compound & case & method & remark & areal density of contacts from the film's Zn to the electrode's Ti [per nm²] & shortest length of contacts from the film's Zn to the electrode's Ti [Å] & mean length of contacts from the film's Zn to the electrode's Ti [Å] \\
\hline
wurtzite-phase Zn$_{0.67}$Mg$_{0.33}$O (0001) layer between two grounded Ti-terminated TiB$_{2}$ (0001) contacts & 8 cation planes thick, ordered alloy with zigzag chains of the rarer cation, AlB2-type TiB2 strained to fit the film, single domain, at the interface that the polarization points toward & r²SCAN+rVV10 & not checked against measurements; the electrode is strained by up to 7.3%; an interface reacted; the film reconstructed here & 14.7 & 3.04 & 3.13 \\